First-principles data

Task: estimate the r2SCAN + Boltzmann transport with a constant mean free path result for TiAs (titanium arsenide) in P6_3/mmc (at the r2SCAN equilibrium geometry) (remark: this method missed its lab check; the bands' parts of the mean Hall coefficient nearly cancel, so unequal scattering could change even its sign).
Answer: apparent carrier density from the size of the mean Hall coefficient at 295 K 3.01 ×10²² cm⁻³ and Hall mobility at 295 K per nm of mean free path 0.875 cm²/(V s)

Q: What does r2SCAN + SOC + Boltzmann transport with a constant mean free path give for Li2AuSn in F-43m (at the r2SCAN equilibrium geometry) (remark: the same calculation in r2SCAN missed its lab check)?
A: The apparent carrier density from the size of the mean Hall coefficient at 295 K is 2.50 ×10²² cm⁻³ and the Hall mobility at 295 K per nm of mean free path is 2.01 cm²/(V s).

Q: What does r2SCAN + Boltzmann transport with a constant mean free path give for L12 Pt3Ga in Pm-3m (at the r2SCAN equilibrium geometry) (remark: this method missed its lab check; the lattice has imaginary phonons at 295 K in one or more functionals)?
A: The apparent carrier density from the size of the mean Hall coefficient at 295 K is 2.79 ×10²² cm⁻³ and the Hall mobility at 295 K per nm of mean free path is 2.00 cm²/(V s).

Q: What does LAK + Boltzmann transport with a constant mean free path give for Pd13Ga5 in C2/m (relaxed using the r2SCAN functional, b the shortest axis and a the longest) (remark: the same calculation in r2SCAN missed its lab check)?
A: The apparent carrier density from the size of the mean Hall coefficient at 295 K is 4.08 ×10²² cm⁻³ and the Hall mobility at 295 K per nm of mean free path is 0.729 cm²/(V s).

Task: estimate the r2SCAN + SOC + Boltzmann transport with a constant mean free path result for D024 TiPd3 in P6_3/mmc (at the r2SCAN equilibrium geometry) (remark: the same calculation in r2SCAN missed its lab check).
Answer: apparent carrier density from the size of the mean Hall coefficient at 295 K 0.917 ×10²² cm⁻³ and Hall mobility at 295 K per nm of mean free path 1.79 cm²/(V s)

Q: What does PBEsol + Boltzmann transport with a constant mean free path give for NaHg in Cmcm (r2SCAN structure, axes c < a < b) (remark: the same calculation in r2SCAN missed its lab check; so anisotropic that a polycrystal's value can lie far from the mean)?
A: The apparent carrier density from the size of the mean Hall coefficient at 295 K is 1.48 ×10²² cm⁻³ and the Hall mobility at 295 K per nm of mean free path is 2.39 cm²/(V s).

Q: What does LAK + Boltzmann transport with a constant mean free path give for TiB in Pnma (r2SCAN structure, axes b < c < a) (remark: the same calculation in r2SCAN missed its lab check; so anisotropic that a polycrystal's value can lie far from the mean)?
A: The apparent carrier density from the size of the mean Hall coefficient at 295 K is 7.62 ×10²² cm⁻³ and the Hall mobility at 295 K per nm of mean free path is 0.777 cm²/(V s).

Q: What does PBEsol + Boltzmann transport with a constant mean free path give for Mo5Ge3C in P6_3/mcm (at the r2SCAN equilibrium geometry) (remark: the same calculation in r2SCAN missed its lab check; so anisotropic that a polycrystal's value can lie far from the mean)?
A: The apparent carrier density from the size of the mean Hall coefficient at 295 K is 4.39 ×10²² cm⁻³ and the Hall mobility at 295 K per nm of mean free path is 0.944 cm²/(V s).

Task: estimate the PBEsol + Boltzmann transport with a constant mean free path result for molybdenum borosilicide (T2) (at the r2SCAN equilibrium geometry) (remark: the same calculation in r2SCAN missed its lab check).
Answer: apparent carrier density from the size of the mean Hall coefficient at 295 K 11.7 ×10²² cm⁻³ and Hall mobility at 295 K per nm of mean free path 0.529 cm²/(V s)

Q: What does PBEsol + Boltzmann transport with a constant mean free path give for HfSiTe (hafnium silicon telluride) in P4/nmm (at the r2SCAN equilibrium geometry) (remark: the same calculation in r2SCAN missed its lab check; without dispersion, so weakly bound layers or chains may lie too far apart; so anisotropic that a polycrystal's value can lie far from the mean)?
A: The apparent carrier density from the size of the mean Hall coefficient at 295 K is 0.958 ×10²² cm⁻³ and the Hall mobility at 295 K per nm of mean free path is 2.31 cm²/(V s).

Task: estimate the LAK + Boltzmann transport with a constant mean free path result for NbNiGe in Pnma (structure optimized with r2SCAN, axes chosen so that c > a > b) (remark: the same calculation in r2SCAN missed its lab check; so anisotropic that a polycrystal's value can lie far from the mean).
Answer: apparent carrier density from the size of the mean Hall coefficient at 295 K 8.12 ×10²² cm⁻³ and Hall mobility at 295 K per nm of mean free path 0.396 cm²/(V s)

Task: estimate the r2SCAN + SOC + Boltzmann transport with a constant mean free path result for CaPd2Ge2 in I4/mmm (r2SCAN structure) (remark: the same calculation in r2SCAN missed its lab check).
Answer: apparent carrier density from the size of the mean Hall coefficient at 295 K 11.0 ×10²² cm⁻³ and Hall mobility at 295 K per nm of mean free path 0.507 cm²/(V s)

Q: What does PBEsol + Boltzmann transport with a constant mean free path give for HfIr3B4 in P63/m (r2SCAN structure) (remark: the same calculation in r2SCAN missed its lab check; so anisotropic that a polycrystal's value can lie far from the mean)?
A: The apparent carrier density from the size of the mean Hall coefficient at 295 K is 1.61 ×10²² cm⁻³ and the Hall mobility at 295 K per nm of mean free path is 1.96 cm²/(V s).

Q: What does LAK + Boltzmann transport with a constant mean free path give for tetragonal molybdenum monoboride (at the r2SCAN equilibrium geometry) (remark: the same calculation in r2SCAN missed its lab check)?
A: The apparent carrier density from the size of the mean Hall coefficient at 295 K is 6.28 ×10²² cm⁻³ and the Hall mobility at 295 K per nm of mean free path is 0.956 cm²/(V s).

Q: What does PBEsol + Boltzmann transport with a constant mean free path give for HfOsP in P-62m (at the r2SCAN equilibrium geometry) (remark: the same calculation in r2SCAN missed its lab check; so anisotropic that a polycrystal's value can lie far from the mean)?
A: The apparent carrier density from the size of the mean Hall coefficient at 295 K is 1.14 ×10²² cm⁻³ and the Hall mobility at 295 K per nm of mean free path is 3.49 cm²/(V s).

Q: What does HSE06 + Boltzmann transport with a constant mean free path give for rock-salt NbC in Fm-3m (r2SCAN structure) (remark: the same calculation in r2SCAN missed its lab check)?
A: The apparent carrier density from the size of the mean Hall coefficient at 295 K is 6.65 ×10²² cm⁻³ and the Hall mobility at 295 K per nm of mean free path is 1.31 cm²/(V s).

Task: estimate the r2SCAN + Boltzmann transport with a constant mean free path result for Pd2As in Cmc2_1 (r2SCAN-optimized geometry with lattice parameters a < c < b) (remark: this method missed its lab check; the bands' parts of the mean Hall coefficient nearly cancel, so unequal scattering could change even its sign).
Answer: apparent carrier density from the size of the mean Hall coefficient at 295 K 2.99 ×10²² cm⁻³ and Hall mobility at 295 K per nm of mean free path 0.823 cm²/(V s)

Q: What does HSE06 + Boltzmann transport with a constant mean free path give for LiCaSi2 in Pnma (structure optimized with r2SCAN, axes chosen so that c > a > b) (remark: the same calculation in r2SCAN missed its lab check; so anisotropic that a polycrystal's value can lie far from the mean)?
A: The apparent carrier density from the size of the mean Hall coefficient at 295 K is 1.02 ×10²² cm⁻³ and the Hall mobility at 295 K per nm of mean free path is 2.19 cm²/(V s).

Task: estimate the HSE06 + Boltzmann transport with a constant mean free path result for NaCu4Sb2 in R-3m (at the r2SCAN equilibrium geometry) (remark: the same calculation in r2SCAN missed its lab check; the mean Hall coefficient's sign depends on the scattering that is assumed; so anisotropic that a polycrystal's value can lie far from the mean; numerically unsure, as it hardly conducts in one direction).
Answer: apparent carrier density from the size of the mean Hall coefficient at 295 K 0.492 ×10²² cm⁻³

Task: estimate the PBEsol + Boltzmann transport with a constant mean free path result for YPdGa2 in Cmcm (r2SCAN-optimized geometry with lattice parameters a < c < b) (remark: the same calculation in r2SCAN missed its lab check).
Answer: apparent carrier density from the size of the mean Hall coefficient at 295 K 1.39 ×10²² cm⁻³ and Hall mobility at 295 K per nm of mean free path 2.84 cm²/(V s)

Task: estimate the r2SCAN + Boltzmann transport with a constant mean free path result for Ag3Sb in Pmmn (r2SCAN-optimized geometry with lattice parameters a < c < b) (remark: this method missed its lab check; the bands' parts of the mean Hall coefficient nearly cancel, so unequal scattering could change even its sign).
Answer: apparent carrier density from the size of the mean Hall coefficient at 295 K 1.26 ×10²² cm⁻³ and Hall mobility at 295 K per nm of mean free path 1.66 cm²/(V s)

Task: estimate the PBEsol + Boltzmann transport with a constant mean free path result for Ti2GaN in P63/mmc (r2SCAN structure) (remark: the same calculation in r2SCAN missed its lab check).
Answer: apparent carrier density from the size of the mean Hall coefficient at 295 K 1.78 ×10²² cm⁻³ and Hall mobility at 295 K per nm of mean free path 2.18 cm²/(V s)

Q: What does r2SCAN + SOC + Boltzmann transport with a constant mean free path give for BaPd2P4 in I4/mmm (at the r2SCAN equilibrium geometry) (remark: the same calculation in r2SCAN missed its lab check)?
A: The apparent carrier density from the size of the mean Hall coefficient at 295 K is 0.442 ×10²² cm⁻³ and the Hall mobility at 295 K per nm of mean free path is 4.53 cm²/(V s).

Task: estimate the LAK + Boltzmann transport with a constant mean free path result for Hf6PtAl2 in P-62m (r2SCAN structure) (remark: the same calculation in r2SCAN missed its lab check; so anisotropic that a polycrystal's value can lie far from the mean).
Answer: apparent carrier density from the size of the mean Hall coefficient at 295 K 1.53 ×10²² cm⁻³ and Hall mobility at 295 K per nm of mean free path 2.74 cm²/(V s)

Q: What does PBEsol + Boltzmann transport with a constant mean free path give for TiBe in Pm-3m (r2SCAN structure) (remark: the same calculation in r2SCAN missed its lab check)?
A: The apparent carrier density from the size of the mean Hall coefficient at 295 K is 0.375 ×10²² cm⁻³ and the Hall mobility at 295 K per nm of mean free path is 5.07 cm²/(V s).

Task: estimate the HSE06 + Boltzmann transport with a constant mean free path result for YPtSi in Pnma (structure optimized with r2SCAN, axes chosen so that c > a > b) (remark: the same calculation in r2SCAN missed its lab check; so anisotropic that a polycrystal's value can lie far from the mean).
Answer: apparent carrier density from the size of the mean Hall coefficient at 295 K 2.61 ×10²² cm⁻³ and Hall mobility at 295 K per nm of mean free path 1.42 cm²/(V s)

Q: What does r2SCAN + Boltzmann transport with a constant mean free path give for Ba (barium) in Cmcm (r2SCAN-optimized geometry with lattice parameters a < c < b) (remark: this method missed its lab check; the structure isn't fully relaxed; the lattice has imaginary phonons at 295 K in one or more functionals)?
A: The apparent carrier density from the size of the mean Hall coefficient at 295 K is 0.542 ×10²² cm⁻³ and the Hall mobility at 295 K per nm of mean free path is 3.54 cm²/(V s).

Task: estimate the HSE06 + Boltzmann transport with a constant mean free path result for Zr2Ga3 in Fdd2 (relaxed using the r2SCAN functional, c the shortest axis and b the longest) (remark: the same calculation in r2SCAN missed its lab check).
Answer: apparent carrier density from the size of the mean Hall coefficient at 295 K 1.34 ×10²² cm⁻³ and Hall mobility at 295 K per nm of mean free path 2.36 cm²/(V s)

Q: What does HSE06 + Boltzmann transport with a constant mean free path give for La2Rh2In in P4/mbm (at the r2SCAN equilibrium geometry) (remark: the same calculation in r2SCAN missed its lab check)?
A: The apparent carrier density from the size of the mean Hall coefficient at 295 K is 2.19 ×10²² cm⁻³ and the Hall mobility at 295 K per nm of mean free path is 1.25 cm²/(V s).

Task: estimate the r2SCAN + SOC + Boltzmann transport with a constant mean free path result for HfBe5 in P6/mmm (at the r2SCAN equilibrium geometry) (remark: the same calculation in r2SCAN missed its lab check).
Answer: apparent carrier density from the size of the mean Hall coefficient at 295 K 1.13 ×10²² cm⁻³ and Hall mobility at 295 K per nm of mean free path 2.98 cm²/(V s)

Task: estimate the PBEsol + Boltzmann transport with a constant mean free path result for body-centered cubic rubidium (at the r2SCAN equilibrium geometry) (remark: the same calculation in r2SCAN missed its lab check).
Answer: apparent carrier density from the size of the mean Hall coefficient at 295 K 1.05 ×10²² cm⁻³ and Hall mobility at 295 K per nm of mean free path 2.24 cm²/(V s)

Q: What does PBEsol + Boltzmann transport with a constant mean free path give for shandite Rh3Tl2S2 (at the r2SCAN equilibrium geometry) (remark: the same calculation in r2SCAN missed its lab check)?
A: The apparent carrier density from the size of the mean Hall coefficient at 295 K is 1.14 ×10²² cm⁻³ and the Hall mobility at 295 K per nm of mean free path is 2.87 cm²/(V s).